Calculated properties

| compound | symmetry | functional | ratio of absorption cross-section to particle volume for a small sphere suspended in water at wavelengths of 400 to 700 nm [μm²/μm³] | ratio of absorption cross-section to particle volume for a small sphere suspended in water at wavelengths of 700 to 1350 nm [μm²/μm³] |
|---|---|---|---|---|
| YSc5Rh4 | P4/mmm | r²SCAN | 23 | 6.6 |
| Mg₂Pd₃Cu intermetallic | P-3m1 | r²SCAN | 23 | 4.7 |
| V₂W₄Mo₃ intermetallic | P-3m1 | r²SCAN | 10 | 3.8 |
| hafnium titanium tantalum nitride (Hf₂TiTaN) | P4/mmm | r²SCAN | 15 | 5.0 |
| alpha-Bi₂Rh | - | r²SCAN | 9.0 | 3.6 |
| strontium calcium gold silicide (SrCaAuSi₃) | Fmmm | r²SCAN | 9.7 | 6.5 |
| Ca₂Zn₄InAl₃ intermetallic | P-4m2 | r²SCAN | 12 | 7.7 |
| YPt₆Zn intermetallic | P4/mmm | r²SCAN | 11 | 4.5 |